Computed values

Calculations on AgSnGaF6 (P312) (-1% biaxial strain in the (11-20) plane) with LDA yield a theoretical E$_{gap}$ of 2.2 eV.
Calculations on Rh2PdZn3 (P4/mmm) with PBEsol+DMFT yield a theoretical E$_{gap}$ of 0.0 eV.
With HSE06, we obtain for Hg$_{5}$S$_{2}$Se$_{2}$Te (#160) a theoretical E$_{gap}$ of 0.0 eV.
Calculations on Ca$_{3}$AlN$_{3}$ (#123) (ε = +2% along [001], all other strain components zero) with HSE06 yield a theoretical E$_{gap}$ of 0.0 eV.